Calculated properties

NiAu5Cu6 (Cmmm), neutral Au vacancy (site 3 of 3), 36-atom cell, from the pure elements by optB88-vdW (remark: doubtful: it includes the strain energy of another functional's geometry) => defect formation energy 0.64 eV
Ni$_{8}$Co$_{3}$Fe (No. 162), Au$_\text{Ni}$ defect (next to 3 Fe and 9 Ni), 1/24 substitution by r2SCAN+rVV10 (remark: doubtful) => net spin moment of the cell 41.43 μB
MoVSi(10-10) (No. 189), slab thickness = 11.5 Å by HSE => work function 4.56 eV
AlCoTi (No. 189) by GGA-PBEsol => volume 13.3 Å³ per atom
rock-salt titanium carbide, Cr$_\text{Ti}$ defect, x_Cr = 6.25% by DFT-LDA => density of states within about 0.4 eV of the Fermi level 0.289 states/eV per atom
strontium orthostannate (No. 138) by r²SCAN => energy of formation -2.68 eV per atom
AlZr$_{6}$Te$_{2}$ (No. 157), Se$_\text{Te}$ defect, 1/6 substitution by r2SCAN-L => density of states within about 0.4 eV of the Fermi level 0.753 states/eV per atom
HgMg$_{2}$Te$_{3}$ (No. 9), Ag$_\text{Mg}$ defect (site 1 of 2), x_Ag = 25% by HSE => computed widest gap near the Fermi level 1.529 eV, computed gap between filled and empty levels 0.000 eV
NiMoSrP$_{2}$ (No. 119) by r²SCAN => volume 18.6 Å³ per atom
Ga$_{3}$PtY$_{4}$ (No. 1), Va$_\text{Ga}^{×}$ defect (site 1 of 3), vs. pure elements, 32 atoms/cell by r²SCAN => defect formation energy 2.32 eV
Cu2CdGeS2Te2 (Fmm2), neutral Cd-on-Cu antisite, 32-atom cell, from the pure elements by HSE (remark: doubtful: it includes the strain energy of another functional's geometry) => defect formation energy 0.78 eV
Ag$_{2}$BaGeSeTe$_{3}$ (No. 1) by HSE (remark: doubtful) => computed widest gap near the Fermi level 0.691 eV
Co$_{5}$Ir$_{4}$ (No. 139) by r2SCAN+rVV10 => volume 12.4 Å³ per atom
Mo2CoNi2Si4 (P-3m1), (11-20) surface, 3.8 Å film by HSEsol => work function 4.78 eV
Sc$_{5}$Si$_{6}$ (No. 10), Ti$_\text{Sc}$ defect (site 2 of 3), 1/20 substitution by HSE => density of states within about 0.4 eV of the Fermi level 0.326 states/eV per atom
In$_{5}$Pt (No. 69) by GGA-PBEsol => lattice constant a 9.923 Å, lattice constant b 9.934 Å, lattice constant c 11.02 Å
CoCaNaH$_{6}$ (No. 216), Va$_\text{Na}^{×}$ defect, vs. pure elements, 36 atoms/cell by DFT-LDA (remark: doubtful: it includes the strain energy of another functional's geometry) => defect formation energy 3.61 eV
Al$_{2}$YbSi$_{2}$ (No. 164) by r²SCAN (remark: doubtful: the average over energy may be far from the value at the Fermi level itself, and can even change the other way) => density of states within about 0.4 eV of the Fermi level 2.594 states/eV per atom
Sn$_{3}$InAl$_{2}$Ir$_{4}$ (No. 6) by PBEsol+SOC => computed band gap 0.00 eV
ordered Y$_{2}$GaSn$_{0.5}$Ge$_{1.5}$ (No. 8) by GGA-PBEsol => bulk modulus 79 GPa
Ca$_{4}$OCl$_{6}$ (No. 186), S$_\text{O}$ defect, 1/4 substitution by r2SCAN-L => computed widest gap near the Fermi level 4.763 eV, computed gap between filled and empty levels 4.763 eV
AlAgYLa(110) (No. 99), slab thickness = 5.0 Å by HSE => work function 2.95 eV
SnLa(001) (No. 63), slab thickness = 8.8 Å by GGA-PBEsol => work function 3.12 eV
La$_{2}$AsSe(001) (No. 141), slab thickness = 12.1 Å by HSE (remark: doubtful) => work function 2.58 eV